Calculated properties

According to r2SCAN, the recoil ejection of H2O from the surface of amorphous HfO2 with 6.7 OH per nm², then modified (added HCl: 0.8 per nm²) (kick along the outward normal to the group H2O as a whole, which has 1 O-Hf bond to the surface and whose O lies 0.73 Å below the highest atom, 1.19 nm² cell at 0 K) (remark: not checked against measurements; a learned potential made the glass) has an energy cost of removing a neutral H2O group with both fragment and surface held rigid of 2.23 eV.
According to DD-RSH-CAM, Au_i in zinc-blende AlP [F-43m] (remark: a lower state may be missing; a charge may not be stable; this method missed its lab check on levels) has a 0–0 transition energy for hole capture starting from charge state 0 of 2.19 eV, an E_rel (h⁺ capture at q = 0) of 0.34 eV, an average phonon energy for hole capture in charge state 0 of 30 meV, a classical nonradiative hole-trapping barrier (defect charge 0 before capture) of 2.49 eV, an emission peak energy for radiative hole capture in charge state 0 of 1.85 eV and a full width at half maximum of the emission band at 300 K for hole capture at charge 0 of 0.33 eV.
At the PBEsol ΔSCF on r²SCAN+rVV10 geometries level, an N atom (in a molecule with no bond to the surface; bonded to 2 C and Zr; accepting an H bond from O; one of 3 alike) of intact adsorbed ZrCp(NMe2)3 on α-Al2O3 (0001) (hydroxylated, bridging OH: 15.3 nm⁻²) (coverage 0.73 per nm²) (remark: not checked against measurements) shows a N 1s core-level shift (CLS) vs. gas-phase CpZr(NMe2)3 N bonded to 2 C and Zr, mean of 3 alike atoms of -0.98 eV.
At the PBEsol level, interphase-boundary diffusion of C along the coincidence-matched Cu(111)/Mo(110) interface (matched at 10:8 surface cells, rotated by 5.3°, Mo strained by 0.3% and -1.7%) (remark: the same calculation in r2SCAN missed its lab check; an idealized interface) shows an E_segr vs the solute in its ground-state site in bulk Cu (<0 = bound) of -1.97 eV.
At the transition-state theory on r²SCAN+rVV10 level, a single In atom adsorbed at the B step edge (triangular microfacet) of Au(111) (remark: this method missed its lab check on barriers; only a scale, as the barrier is under 3 kT) shows a single-path rate of terrace migration by hopping at 25 °C of 6.6e+10 s⁻¹, a single-path rate of terrace migration by hopping at 100 °C of 1.2e+11 s⁻¹, a single-path rate of terrace migration by hopping at 250 °C of 2.2e+11 s⁻¹ and a single-path rate of terrace migration by hopping at 400 °C of 3.2e+11 s⁻¹.
At the PBEsol on r²SCAN geometries level, In diffusion via vacancies in RhSi [Pnma] (on Si's site, paired with a vacancy of Si, axes b < a < c) (remark: the same calculation in r2SCAN missed its lab check) shows a diffusion activation energy at constant vacancy concentration of 0.95 eV.
At the HSE06 ΔSCF level, a Si atom (bonded to 3 O at 1.60 to 1.64 Å and 1 Si at 2.28 Å; 2.6 Å from the defect's centre; 2.5 Å into the amorphous SiO2 from the interface) at an O vacancy (charge 0; 1.3 Å into the amorphous SiO2 from the interface) in a stack of β-Ga2O3(-201) capped with amorphous SiO2 (remark: atoms' shifts narrowly missed their lab check; one small model of the interface; the frozen core made Si's shifts 12% too large in test molecules) shows a XPS binding-energy shift of Si 2p from the same atom's defect-free value of -2.30 eV.
At the r²SCAN on HSE06 geometries level, substitutional vanadium on the Si site in 4H-SiC (4H polytype, charge -1, spin 1, on the quasi-cubic site of Si, about C3v symmetry, nucleus: C with 4 Si at 1.90 to 1.91 Å, 3.06 Å from the atom with the most spin) (remark: in a test radical the isotropic part was over 25% off the all-electron value) shows a ¹³C isotropic hyperfine parameter a_iso of -0.97 MHz and a dipolar ¹³C hyperfine coupling constant T (A∥ = a_iso + 2T) of 0.67 MHz.
According to LC-ωPBE, a Si• dangling bond, back-bonded to C, C and O, near the SiO2/3C-SiC(001) interface (0.8 Å into the 3C-SiC from interface 1, total charge 0, reaction: Si• + H2 → Si-H + H) (remark: one path at one site in one model; may include a change elsewhere in the stack; the products have a lower arrangement; the same calculation in HSE06 missed its lab check) has an activation energy of the reverse reaction of 0.12 eV.
According to r²SCAN+rVV10, the band of the antisymmetric C-H stretch of CH3 bonded to N (the lower in wavenumber of 2 such; 2 modes per cell) at the reacting site after the step SiMe3(NMe2) → SiMe3* + NMe2* on bare Si(100), with buckled dimers (p(2×2)) (1.2 nm² cell) (remark: not checked against measurements; the product may have lower forms) has an IIR per cell (E ⊥ surface) of 20 km/mol.
According to HSE06, S on O's site next to S on O's site in α-quartz SiO2 [P3221] (charge +1, spin 1/2, about C2 symmetry, nucleus: O with 2 Si at 1.60 to 1.62 Å, 2.89 Å from the atom with the most spin, mean of 2 alike) has a smallest-magnitude principal value of the ¹⁷O hyperfine tensor of -6.01 MHz, an intermediate-magnitude principal value of the ¹⁷O hyperfine tensor of -6.07 MHz, a ¹⁷O A-tensor eigenvalue of largest magnitude of -16.8 MHz and a core spin-polarisation contribution to A_iso(¹⁷O) of 2.69 MHz.
According to r2SCAN, an O atom (bonded to 2 In and 2 Zn; 3.26 Å from the defect) at an O vacancy holding one H (charge -1; as H on metal; the missing O was bonded to 1 In and 3 Zn; nearest metals Zn at 1.7 Å, Zn at 1.9 Å, In at 2.1 Å, Zn at 2.6 Å and Zn at 2.9 Å) in a-InZnO (In:Zn = 1:5) (remark: not checked against measurements; a learned potential made the glass; it may ionize in a larger cell; metals trap two of the electrons, and in HSE06 such forms are almost never as stable as charge +1; without the cell's charged background, about 0.2 eV higher per unit of positive charge; with the core hole its sign may differ) has an O 1s binding energy shift in the initial-state approximation, relative to the O mean in the pristine film of -0.18 eV and a ΔEB(O 1s, initial state) with respect to the same site in the defect-free cell of 0.03 eV.
According to PBEsol, W substituting for Cu at the Σ5 (210)[001] symmetric tilt grain boundary in fcc Cu (one W atom per 0.14 nm² of boundary, pulled along its normal at 0 K with the lateral lattice held, 30-site bicrystal 3.6 Å across at its narrowest with boundaries 12 Å apart, strain counted from the clean bicrystal's length, tension positive) has an axial stress at an applied strain of 0% of -4.2 GPa, an axial stress at an applied strain of 3% of 2.9 GPa, an axial stress at an applied strain of 6% of 8.9 GPa, an axial stress at an applied strain of 9% of 13.6 GPa, an axial stress at an applied strain of 12% of 17.2 GPa and an axial stress at an applied strain of 15% of 19.8 GPa.
At the LC-ωPBE-D3(BJ)/SMD//B3LYP-D4 level, acid hydrolysis of the Ge–Si bond in the SiGe cluster model GeH(SiH3)(OH)-SiH3 by aqueous H3O⁺ (3 further explicit waters, etchant at 1 mol/L, direct path with no adduct) (remark: this method missed its lab check; probably too high, as the hydronium must stay beside the bond) shows a ΔG of the reactant complex vs. separated reactants (25 °C) of 21.6 kJ mol⁻¹ and a product-complex free energy at 25 °C, referenced to the free reactants of 14.3 kJ mol⁻¹.
According to LAK on r²SCAN geometries, GaAs:Hg (F-43m, N_Hg = 6.9×10²⁰ cm⁻³, 3.12% of Ga sites) (periodic array of neutral dopants, at the undoped r2SCAN lattice, no spin-orbit coupling) (remark: not checked against measurements) has a doping-induced valence band edge shift (aligned at the host cores) of 0.172 eV, an unfolded spectral weight of the valence band maximum of 86 %, a Hg character of the VBM of 5.6 %, an EC(doped) − EC(undoped) with the host cores aligned of 0.035 eV, a spectral weight retained by the conduction band edge of 95 % and a Hg contribution to the conduction band minimum of 0.4 %.
According to RPBE//rev-vdW-DF2, SiFCH3* → CH3* + SiF* on Si-terminated Mo5Si3(110) (remark: not checked against measurements) has a ΔE of reaction with adsorbates at infinite separation of 0.52 eV.
According to harmonic transition-state theory on optB88-vdW//rev-vdW-DF2, the reaction CH2* + O* → CH* + OH* on the Rh(100) surface (remark: the same calculation in rev-vdW-DF2 missed its lab check on barriers) has a log10(kf/s⁻¹) at 200 °C, per site at unit coverages of 4.7, a log10(kf/s⁻¹) at 300 °C, per site at unit coverages of 6.0, a log10(kf/s⁻¹) at 400 °C, per site at unit coverages of 6.9 and a log10 of the reverse rate constant in s⁻¹ at 300 °C, per site at unit coverages of -0.2.
At the RPBE//r²SCAN+rVV10 level, the reaction N-H* + N-Zr(NMe2)3* → (N)2Zr(NMe2)2* + HNMe2 (later ligand exchange; following N-H* + Zr(NMe2)4 → N-Zr(NMe2)3* + HNMe2; the grafted Zr is bonded to one NH and one NH2 of the surface) on β-Si3N4(0001) functionalized with 6.0 NH2 and 6.0 NH per square nanometer (1.50 nm² cell) (remark: r2SCAN+rVV10 missed its lab check on barriers; may be largely strain) shows an Ea of 0.78 eV, a reverse barrier height measured from the adsorbed product state of 0.69 eV and an overall kinetic barrier (largest E_later − E_earlier over all pairs of states, counting desorption) of 0.78 eV.
At the rev-vdW-DF2 level, atomic O on the N-terminated ε-TaN(10-11) surface (1.2 O atoms/nm², most stable site) (remark: this method missed its lab check on pure metals) shows an energy of adsorption per O atom from H2O gas with release of H2 gas (negative for an exothermic process) of -2.32 eV.
At the DD-PBE0 on r²SCAN geometries level, an Co atom inserted into amorphous GeO2 (charge +1, Fermi level at mid-gap, mean over cells' lowest sites) (remark: not checked against measurements; a learned potential made the glass) shows a solution energy relative to a free Co atom of -3.45 eV.
According to LAK on r²SCAN geometries, an In atom (bonded to 5 O; 3.42 Å from the defect) at an O vacancy (charge +2; the missing O was bonded to 3 In and 1 Zn; nearest metals In at 2.2 Å, In at 2.3 Å, Zn at 2.7 Å, In at 2.7 Å and In at 3.4 Å) in a-InZnO (In:Zn = 5:1) (remark: such values missed their lab check, which had only other elements; a learned potential made the glass) has a ¹¹⁵In quadrupole coupling C_Q (eQV_zz/h) of 309 MHz.
At the rev-vdW-DF2//r²SCAN+rVV10 level, the etch reaction SnF4(s) + 4 HCOOH(g) → Sn(HCOO)4(g) + 4 HF(g) of bulk SnF4 [I4/mmm] (remark: only r2SCAN+rVV10 has a lab check's verdict) shows an energy of the overall reaction per atom removed of 1.09 eV.
At the PBE0-D3(BJ)//ωB97X-D3(BJ) level, the product complex for the gas-phase ligand-exchange reaction InHCl2 + SiH4 → InH2Cl + SiH3Cl (singlet) (remark: not checked against measurements) shows a H_rel (298 K, separated reactants as zero) of -8.3 kJ mol⁻¹.
At the r²SCAN on HSE06 geometries level, Pb on Ga's site in β-Ga2O3 [C2/m] (charge 0, spin 1/2, on the Ga site with 6 O at a mean 2.00 Å, about Cs symmetry, nucleus: O with 2 Ga at 1.83 to 1.93 Å and 1 Pb at 2.20 Å, 2.2 Å from the atom with the most spin, mean of 2 alike) (remark: this charge is never the stable one) shows a ¹⁷O nuclear quadrupole coupling e²Qq/h of 4.47 MHz and an integrated spin magnetization in the atom's Voronoi volume of 0.140 electrons.